DFT results

ZnInGaO4 [R3m], P on Ga's site, ordered model, charge +2, no free-carrier scattering, 1e20 defects/cm³ by r²SCAN + T-matrix and Boltzmann transport (remark: this method missed its lab check on dopants that give free carriers; the real, disordered material conducts heat much less well) → mean phonon-defect scattering rate from the mass change alone (1.5 THz) 0.16 ns⁻¹
4H-SiC [P63mc], Nb on Si's site, 4H polytype, quasi-cubic (k) Si site, neutral, 1 unpaired electron, 1e20 defects/cm³ by HSE06 (partly with r²SCAN force constants) + T-matrix and Boltzmann transport (remark: the same calculation in r2SCAN missed its lab check; leaves out scattering by the defect's spin or reorientation; rough, as its electronic state depends on the k-points; the force constants are rough) → mean phonon-defect scattering rate from the mass change alone (2 THz) 0.46 ns⁻¹, mean phonon-defect scattering rate from the mass change alone (3 THz) 3.1 ns⁻¹, mean phonon-defect scattering rate from the mass change alone (4 THz) 16 ns⁻¹, mean phonon-defect scattering rate from the mass change alone (6 THz) 300 ns⁻¹, mean phonon-defect scattering rate from the mass change alone (8 THz) 94 ns⁻¹, mean phonon-defect scattering rate from the mass change alone (12 THz) 60 ns⁻¹
beta-Si3N4 [P63/m], Bi on Si's site, charge -1, Bi relaxed off the site, like an interstitial beside a vacancy, no free-carrier scattering, 1e20 defects/cm³ by r²SCAN + T-matrix and Boltzmann transport (remark: this method missed its lab check on dopants that give free carriers; this method makes the pure crystal's conductivity far too high) → mean phonon-defect scattering rate from the mass change alone (2 THz) 9.7 ns⁻¹, mean phonon-defect scattering rate from the mass change alone (3 THz) 150 ns⁻¹, mean phonon-defect scattering rate from the mass change alone (4 THz) 510 ns⁻¹, mean phonon-defect scattering rate from the mass change alone (6 THz) 130 ns⁻¹, mean phonon-defect scattering rate from the mass change alone (8 THz) 82 ns⁻¹, mean phonon-defect scattering rate from the mass change alone (12 THz) 72 ns⁻¹
bixbyite In2O3 [Ia-3], Er on In's site, C2-symmetric In site, charge +2, no free-carrier scattering, 1e20 defects/cm³ by HSE06 (partly with r²SCAN force constants) + T-matrix and Boltzmann transport (remark: the same calculation in r2SCAN missed its lab check on dopants that give free carriers) → mean phonon-defect scattering rate from the mass change alone (0.5 THz) 0.0031 ns⁻¹, mean phonon-defect scattering rate from the mass change alone (1 THz) 0.053 ns⁻¹, mean phonon-defect scattering rate from the mass change alone (1.5 THz) 0.32 ns⁻¹, mean phonon-defect scattering rate from the mass change alone (2 THz) 1.4 ns⁻¹, mean phonon-defect scattering rate from the mass change alone (3 THz) 12 ns⁻¹, mean phonon-defect scattering rate from the mass change alone (4 THz) 17 ns⁻¹
zinc-blende InAs [F-43m], substitutional bismuth on the arsenic site, charge state 0, 1×10²⁰ defects per cm³ by r²SCAN + T-matrix and Boltzmann transport (remark: this method missed its lab check; the host's gap nearly or wholly closes in this functional) → mean phonon-defect scattering rate from the mass change alone (0.5 THz) 0.098 ns⁻¹, mean phonon-defect scattering rate from the mass change alone (1 THz) 4.6 ns⁻¹, mean phonon-defect scattering rate from the mass change alone (1.5 THz) 26 ns⁻¹, mean phonon-defect scattering rate from the mass change alone (2 THz) 9.7 ns⁻¹